r²SCAN run on Os (space group P63/mmc), Cr on Os's site (remark: not checked against measurements) finished: heat of solution of Cr from bulk chromium = 0.07 eV
ωB97M-V//r2SCAN+rVV10 run on SiHMe3 adsorbed on bare monoclinic HfO2(001), molecular adsorption, coverage 0.95 nm⁻² (remark: not checked against measurements; the surface is metastable, as it has a lower form; at best metastable, as a reacted form is lower in r2SCAN+rVV10) finished: adsorption energy (negative if bound) = -1.05 eV
ωB97M-V//ωB97X-D3(BJ) run on the gas-phase dissociative ionization e⁻ + SbCl3(NMe3) → SbCl2(NMe3) + Cl⁺ + 2 e⁻ (remark: not checked against measurements) finished: thermochemical threshold at 0 K = 16.47 eV
r2SCAN+rVV10 run on Si0.5Ge0.5(100)-(2×1), with one H on each dimer atom, etch step F2(g) → F (on a further Si) + F (on its neighbour Si), with the surface's Si-Si and Ge-Si parted (the first reaction of F2 near the Ge-Si back bond of (*Si)2(*SiH)GeH), near the site: one Si atom starts bonded to Si at 2.36, Si at 2.36, Si at 2.39, Ge at 2.41 Å, 1.22 nm² cell (remark: this method missed its lab check on barriers; another bond may react more easily; no saddle was found; one random arrangement of the alloy) finished: Ea from the initial state of the path = 0.00 eV
r2SCAN with half a core hole run on amorphous multicomponent oxide with In, Ga and Zn cations in a mole ratio of 2:3:1, O atom (of a hydroxyl; neighbours Zn at 1.97 Å (which has 4 O), In at 2.14 Å (5 O), In at 2.55 Å (6 O); H at 0.974 Å; 0.97 Å from the defect) at interstitial H (charge +1; as a hydroxyl; nearest metals Zn at 2.3 Å, Ga at 2.6 Å, In at 2.6 Å, In at 2.7 Å and Ga at 2.9 Å), broadened by 1 eV, energy scale aligned to the experimental peak of ZnO (remark: not checked against measurements; a learned potential made the glass) finished: oxygen K-edge photoabsorption cross section at peak 1 of 3 = 0.69 Mb, O K-edge absorption cross section at the 2nd of 3 peaks = 1.29 Mb, O K-edge XAS peak height (absolute cross section, 3rd of 3 peaks) = 0.58 Mb
harmonic transition-state theory on optB88-vdW//rev-vdW-DF2 run on reaction Ru(C6H6)(tmm)* → Ru(CH2C(CH)CH2)(C6H6)* + H* on Ru(0001) precovered with 10.1 H per nm², 1.59 nm² cell, tmm: trimethylenemethane (remark: the same calculation in rev-vdW-DF2 missed its lab check on clean surfaces' barriers; the search may have missed a lower arrangement of the layer; may be too fast, as any rise to the separated fragments isn't counted) finished: log₁₀ of the forward rate constant kf (s⁻¹) at 200 °C = 7.8, log₁₀ of the forward rate constant kf (s⁻¹) at 300 °C = 8.6, log₁₀ of the forward rate constant kf (s⁻¹) at 400 °C = 9.3
ωB97M-V/SMD//B3LYP-D4 run on third intermediate in the aqueous cleavage of the Si-N bond of Si(NH2)F2-NHSiH3 (a cluster model of silicon nitride) by H3PO4 with H3O⁺, 3 further explicit waters, etchant at 1 mol/L, its parts already together, associative path; at this point: adduct finished: Wiberg bond order (WBO) of the silicon–nitrogen bond to the leaving group = 0.48, IAO charge on the central Si atom = 1.89 e, partial charge on the leaving nitrogen from intrinsic atomic orbital analysis = -0.92 e
transition-state theory with Eckart tunneling on ωB97M-V//ωB97X-D3(BJ) run on the gas-phase addition RuO4 + SiCl(CH3)3 → RuO3(Si(CH3)3(O))Cl (remark: not checked against measurements; may be far slower at low pressure) finished: base-10 logarithm of the high-pressure-limit probability of reaction per collision at 100 °C = -25.0, base-10 logarithm of the high-pressure-limit probability of reaction per collision at 200 °C = -20.7, base-10 logarithm of the high-pressure-limit probability of reaction per collision at 300 °C = -18.0, base-10 logarithm of the high-pressure-limit probability of reaction per collision at 400 °C = -16.0
HSE06 ΔSCF on r2SCAN+rVV10 geometries run on hydroxylated α-cristobalite SiO2(101) (single silanols, 4.9 OH/nm²), surface O atom (bonded to H and Si, and to Al of the adsorbate; 0.1 Å below the adsorbate-free surface's top heavy atom) beside the adsorbed product of the step O-AlEt2* → O-AlHEt* + CH2=CH2 (earlier: AlEt3 monomer binds at O-H and loses Et as C2H6), 0.61 nm⁻² coverage (remark: its lab check passed, but had no case like this; the product may have lower forms) finished: BE(O 1s) relative to E_vac of the surface prior to adsorption (single-line experimental calibration) = 539.96 eV, binding energy offset of the oxygen 1s photoemission peak from the substrate's own peak = 2.01 eV
PBEsol on HSE06 geometries run on diamond cubic Si (space group Fd-3m), Se on Si's site next to interstitial H, charge 0, spin 1/2, about C3v symmetry, nucleus: Se with 3 Si at 2.45 Å, part of the defect, 2.45 Å from the atom with the most spin (remark: the cell is far too small for this state) finished: Voronoi spin population of the atom = 0.041 electrons
ωB97M-V with measured sublimation enthalpies and rev-vdW-DF2's formation energy of the solid run on reaction Ti(C6H6)2(gas) + 2 SiH3CH3(gas) ⟶ TiSi2(solid) + 2 C6H6(gas) + 2 H2(gas) + 2 CH4(gas) (remark: this method missed its lab check) finished: ΔHr at 298 K = -3.17 eV
r²SCAN run on Zn migration along the fcc Rh Σ11 (113)[1-10] symmetric tilt GB (remark: this method missed its lab check) finished: migration energy of the Zn–vacancy pair on Rh sites along [1-10] = 0.92 eV, migration energy of the Zn–vacancy pair on Rh sites along [33-2] = 1.71 eV
RPBE-D3(0) on r2SCAN+rVV10 geometries run on one Cl atom on free-standing monolayer h-BN with a single B vacancy whose 3 rim atoms are replaced by O (remark: r2SCAN+rVV10 missed the one such barrier measured; bonds of the sheet break open; partly strain, at r2SCAN+rVV10's lattice constant) finished: TS energy for crossing the sheet (free-atom reference) = 2.78 eV, relative energy at the transition state for passing through the sheet (reference ½ Cl2) = 4.08 eV, penetration TS energy referenced to an adatom on the defect-free sheet = 3.39 eV
RPBE//r2SCAN+rVV10 run on hydroxylated cubic bixbyite In2O3(111) with 3.4 bridging OH groups per nm², reaction O-SnMe3* + H2O → O-SnMe2(OH)* + CH4 (co-reactant's ligand exchange; following O-H* + SnMe4 → O-SnMe3* + CH4; the grafted Sn is bonded to one O of the surface), 1.78 nm² surface cell (remark: r2SCAN+rVV10 missed its lab check on barriers; a higher saddle may lie on the way; the barrier may be largely the molecule's release from another site) finished: activation energy with respect to the adsorbed reactant = 1.99 eV, transition-state energy relative to the separated reactants = 1.56 eV, Ea,rev (from adsorbed products) = 2.13 eV
r2SCAN ΔSCF on r2SCAN+rVV10 geometries run on pristine molybdenum (110) substrate, C atom (bonded to H and 2 C, and to Mo of the surface; C-C 1.43 to 1.46 Å, C-surface Mo 2.21 Å; one of 2 alike) of intact adsorbed benzaldehyde, 0.89 nm⁻² coverage (remark: not checked against measurements) finished: core-level C 1s binding-energy shift (relative to C bonded to H and 2 C in gaseous benzaldehyde, C-C 1.38 to 1.39 Å, after adding the adsorbate-free surface's work function) = -2.12 eV, initial-state part of the C 1s shift (relative to C bonded to H and 2 C in gaseous benzaldehyde, C-C 1.38 to 1.39 Å, after adding the adsorbate-free surface's work function) = 0.74 eV, final-state (screening) part of the C 1s shift (relative to C bonded to H and 2 C in gaseous benzaldehyde, C-C 1.38 to 1.39 Å, after adding the adsorbate-free surface's work function) = -2.86 eV
r2SCAN+rVV10//rev-vdW-DF2 run on AlCl adsorbed on Al-terminated D023-ZrAl3(110) (remark: the same calculation in rev-vdW-DF2 missed its lab check on binding energies; some starts fell apart, so it may be short-lived) finished: ΔG_ads (harmonic approximation, 200 °C, 10 Pa) = -1.18 eV, ΔG_ads (harmonic approximation, 300 °C, 10 Pa) = -0.95 eV, ΔG_ads (harmonic approximation, 400 °C, 10 Pa) = -0.73 eV
rev-vdW-DF2 run on pristine (100) facet of Cu, ordered monolayer of the carboxylic acid C8H8O2 (R-COOH → RCOO* + ½ H2, R = benzyl), 2-molecule cell, 3.94 molecules/nm² (remark: this kind of calculation missed its lab check; such tilts were far too large) finished: average tail tilt angle from the surface normal = 56 degrees
PBEsol with a finer k-mesh on r2SCAN+rVV10 geometries run on a shorted capacitor of polar (Pca21) ZrO2 (111) between Ru(0001) electrodes, 6 cation planes thick, hcp Ru strained to fit the film, abrupt single-domain model, polarization counted from cubic fluorite, polarized from bottom to top, with one O vacancy just above cation plane 1 from the bottom (by its place in the cubic fluorite), on a site that is threefold in the bulk, one per 46 Å², neutral cell (remark: not checked against measurements; the vacancy moved to another sort of site, and these values are for that one) finished: formation energy of a vacancy with respect to O2 at 0 K, without correction = 3.42 eV
r2SCAN on HSE06 geometries run on wurtzite GaN, rhenium atom occupying a gallium lattice site, charge +1, spin 1/2, about Cs symmetry, nucleus: Ga with 4 N at 1.93 to 1.97 Å, 3.15 Å from the atom with the most spin finished: Voronoi spin population of the atom = 0.000 electrons
RPBE-D3//r2SCAN+rVV10 run on atomic N adsorbed on diamond(111), with one H on each top C atom, coverage 1.14 per nm², reacted: NH (with H from the surface, on C) (remark: not checked against measurements; other products may be lower) finished: E_ads for reactive adsorption from the gas phase (negative if exothermic) = -2.89 eV
HSE06 run on monoclinic BiSbTe3 (space group P2/m), indium atom occupying an antimony lattice site, ordered compound, μi set to the pure elements (remark: an unsure finite-size correction; not checked against measurements) finished: formation energy for EF in the middle of the band gap = -0.49 eV, defect charge state q (EF at midgap) = 0.00 e, formation energy (charge 0, Fermi level at VBM) = -0.49 eV
HSE06 run on sapphire (Al2O3), aluminum vacancy defect adjacent to a hafnium atom occupying an aluminum lattice site, charge -3, spin 1/2, about C1 symmetry, nucleus: Al with 6 O at 1.81 to 2.03 Å, 3.57 Å from the atom with the most spin (remark: the isotropic part lacks core polarization) finished: isotropic hyperfine parameter a for ²⁷Al = 25.7 MHz, axial part b of the aluminum-27 hyperfine interaction (A∥ = A_iso + 2b) = 1.10 MHz
RPBE on r2SCAN geometries run on cubic CoSi2 (space group Fm-3m), vanadium atom occupying a silicon lattice site, chemical-potential range limited by precipitation of the pure elements or by vacancies forming spontaneously, without other compounds as competing phases (remark: not checked against measurements) finished: V impurity formation energy in the Co-rich limit, referenced to bulk V = -0.58 eV, V impurity formation energy in the Si-rich limit, referenced to bulk V = 0.04 eV
RPBE//rev-vdW-DF2 run on the reaction Ir(MeCp)(cod)* → Ir(MeCp)* + cod* on Ir(211) precovered with 7.7 CO per nm², 1.82 nm² cell, cod: 1,5-cyclooctadiene (remark: a lower path may have been missed; DFT didn't follow the whole path) finished: saddle-point energy with respect to the gaseous reactant = 5.10 eV
rev-vdW-DF2 run on CHCHCHCHCH* on Al-terminated NiAl(100) finished: nearest-neighbour C_ads–Al_surf distance = 2.01 Å, maximum C–C bond distance in the adsorbate = 1.56 Å
ωB97M-V/SMD//B3LYP-D4 run on O-O-bond-conserving cleavage of the Si-N bond of Si(NH2)2(OH)-NH2 by anionic HO2⁻ in water (cluster model of silicon nitride), associative attack at 1 molar etchant, with 3 more water molecules included explicitly (remark: this method missed its lab check; ωB97M-V's Si-N barriers are far below those from measured etch rates) finished: gas-phase electronic energy component of the Gibbs free energy of activation at 25 °C = -58.4 kJ mol⁻¹, ΔΔG‡_solv (continuum model, 25 °C) = 35.1 kJ mol⁻¹, ΔZPE term of the free-energy barrier ΔG‡ at 25 °C = 10.3 kJ mol⁻¹, thermal enthalpy contribution to the Gibbs free energy of activation at 25 °C = -1.6 kJ mol⁻¹, −TΔS‡ at 25 °C = 52.8 kJ mol⁻¹
PBEsol on r2SCAN geometries run on Bi at an Mo site in a-Mo2C, mean of the per-site values (remark: not checked against measurements; a learned potential made the glass) finished: substitution energy with bulk Bi and bulk Mo as reference states = 2.78 eV
HSE06 run on baddeleyite (O2Zr), iridium atom occupying a zirconium lattice site, charge -2, spin 1/2, about C1 symmetry, nucleus: O with 1 Ir at 1.99 Å and 3 Zr at 2.12 to 2.28 Å, 1.99 Å from the atom with the most spin (remark: this charge is never the stable one) finished: isotropic ¹⁷O hyperfine constant A_iso = -4.27 MHz, ¹⁷O dipolar hyperfine coupling T (A∥ = a_iso + 2T) = -9.65 MHz, ¹⁷O quadrupolar coupling constant CQ = -2.53 MHz, ηQ = 0.78, Voronoi spin population of the atom = 0.063 electrons, s-orbital spin population in the atom's PAW sphere = 0.001 electrons
r2SCAN+rVV10 run on adsorbed rhenium cluster of 3 atoms on single-layer MoTe2, before reaction with the surface (remark: this method missed its lab check; rests on an intact structure that is metastable against reacting with the surface; the flat form isn't level) finished: energy of the heaped or upright form relative to the flat-lying form = -0.26 eV
r2SCAN+rVV10 run on fluorinated rutile TiO2(110), with 5.2 terminal F and 5.2 bridging F per nm² (remark: this level lies at the slab's back; the surface is metastable, as it has a lower form; a thin slab's edges, which may be those of its other face) finished: EC relative to E_vac = -6.96 eV
LAK on r2SCAN geometries run on amorphous Ga-Zn-O with Ga:Zn = 1:2, Zn atom (bonded to 4 O; 2.72 Å from the defect) at an O vacancy (charge +2; the missing O was bonded to 2 Ga and 2 Zn; nearest metals Zn at 2.1 Å, Ga at 2.5 Å, Ga at 2.6 Å, Ga at 2.6 Å and Zn at 2.7 Å) (remark: such values missed their lab check; a learned potential made the glass) finished: ⁶⁷Zn quadrupole coupling constant (C_Q) = 41.0 MHz
r²SCAN run on vacancy-containing Hf0.5Zr0.5O2, antipolar o-phase (Pbca), 1.56% of O lattice sites unoccupied without compensation, polar-phase (111) in-plane lattice, ε∥ = -2%, this phase in its lowest-energy epitaxial orientation, single quasirandom Hf16Zr16O63 supercell (remark: not checked against measurements) finished: energy difference from the polar Pca2_1 film, E − E_film(Pca2_1) = -19.7 meV per formula unit